Simulation summary

With DFT (r2SCAN), we obtain for GeS2TeY4 in P2/m a Re εr at 633 nm wavelength of 3.2 and an absorptive part ε2 of the complex permittivity for 633 nm light of 8.0. With DFT (r2SCAN), we obtain for Ga3Zn3Zr2 in Pmmm a Re εr at 633 nm wavelength of 14 and an absorptive part ε2 of the complex permittivity for 633 nm light of 19.